Calculated properties

With DFT-HSE06, we obtain for a molybdenum interstitial defect in HfO₂ (hafnium dioxide) (P4₂/nmc) (remark: this charge state isn't settled) a dNN(Mo–O) at q = +6 of 1.83 Å, a dNN(Mo–O) at q = +5 of 1.98 Å, a dNN(Mo–O) at q = +3 of 2.09 Å, a dNN(Mo–O) at q = +2 of 2.12 Å, a dNN(Mo–O) at q = +1 of 2.12 Å and a dNN(Mo–O) at q = 0 of 2.09 Å.
Calculations on substitutional molybdenum on the copper site in Cu₂O (dicopper oxide) (Pn-3m) with DD-RSH-CAM (remark: this charge state isn't settled) yield a dNN(Mo–O) at q = +3 of 2.04 Å, a displacement of Mo from the lattice site in charge state +3 of 0.06 Å, a dNN(Mo–O) at q = 0 of 1.81 Å and a displacement of Mo from the lattice site in charge state 0 of 0.26 Å.
Calculations on substitutional molybdenum on the yttrium site in rhombohedral yttrium oxide fluoride with DFT-r2SCAN yield a dNN(Mo–O) at q = -1 of 2.07 Å, a displacement of Mo from the lattice site in charge state -1 of 0.74 Å, a dNN(Mo–O) at q = -2 of 2.07 Å, a displacement of Mo from the lattice site in charge state -2 of 0.93 Å, a dNN(Mo–O) at q = -3 of 2.08 Å and a displacement of Mo from the lattice site in charge state -3 of 1.06 Å.
Calculations on substitutional molybdenum on the zirconium site in tetragonal zirconium oxide with DD-RSH-CAM yield a dNN(Mo–O) at q = -1 of 2.08 Å, a displacement of Mo from the lattice site in charge state -1 of 0.00 Å, a dNN(Mo–O) at q = -2 of 2.05 Å and a displacement of Mo from the lattice site in charge state -2 of 0.32 Å.
Calculations on substitutional molybdenum on the lead site in macedonite (lead titanium oxide) with DFT-HSE06 (remark: this charge state isn't settled) yield a dNN(Mo–O) at q = +4 of 1.66 Å, a displacement of Mo from the lattice site in charge state +4 of 0.87 Å, a dNN(Mo–O) at q = +3 of 1.65 Å, a displacement of Mo from the lattice site in charge state +3 of 0.78 Å, a dNN(Mo–O) at q = +2 of 1.95 Å and a displacement of Mo from the lattice site in charge state +2 of 0.55 Å.
Calculations on Mo on Nb's site in B-Nb2O5 (C2/c) with DFT-HSE06 yield a dNN(Mo–O) at q = -2 of 1.99 Å, a displacement of Mo from the lattice site in charge state -2 of 0.17 Å, a dNN(Mo–O) at q = -3 of 2.02 Å and a displacement of Mo from the lattice site in charge state -3 of 0.28 Å.
With DFT-r2SCAN, we obtain for substitutional molybdenum on the lithium site in ferroelectric LN a dNN(Mo–O) at q = +2 of 2.06 Å, a displacement of Mo from the lattice site in charge state +2 of 0.13 Å, a dNN(Mo–O) at q = +1 of 2.09 Å, a displacement of Mo from the lattice site in charge state +1 of 0.32 Å, a dNN(Mo–O) at q = -1 of 2.12 Å and a displacement of Mo from the lattice site in charge state -1 of 0.38 Å.
Calculations on a molybdenum interstitial defect in Dy₂O₃ (dysprosium(III) oxide) (Ia-3) with DFT-r2SCAN yield a dNN(Mo–O) at q = 0 of 2.30 Å.
With DFT-HSE06, we obtain for Mo on Si's site in Si2ON2 (Cmc21) a dNN(Mo–O) at q = +2 of 1.78 Å, a displacement of Mo from the lattice site in charge state +2 of 0.05 Å, a dNN(Mo–O) at q = +1 of 1.81 Å, a displacement of Mo from the lattice site in charge state +1 of 0.12 Å, a dNN(Mo–O) at q = 0 of 1.84 Å and a displacement of Mo from the lattice site in charge state 0 of 0.23 Å.
Calculations on substitutional molybdenum on the titanium site in cubic strontium titanium oxide with DFT-HSE06 yield a dNN(Mo–O) at q = +2 of 1.90 Å, a displacement of Mo from the lattice site in charge state +2 of 0.00 Å, a dNN(Mo–O) at q = +1 of 1.87 Å, a displacement of Mo from the lattice site in charge state +1 of 0.00 Å, a dNN(Mo–O) at q = 0 of 1.97 Å and a displacement of Mo from the lattice site in charge state 0 of 0.00 Å.
With DD-RSH-CAM, we obtain for substitutional molybdenum on the gallium site in alpha-gallia (remark: this charge state isn't settled) a dNN(Mo–O) at q = +3 of 1.78 Å, a displacement of Mo from the lattice site in charge state +3 of 0.03 Å, a dNN(Mo–O) at q = +2 of 1.79 Å, a displacement of Mo from the lattice site in charge state +2 of 0.06 Å, a dNN(Mo–O) at q = +1 of 1.96 Å and a displacement of Mo from the lattice site in charge state +1 of 0.05 Å.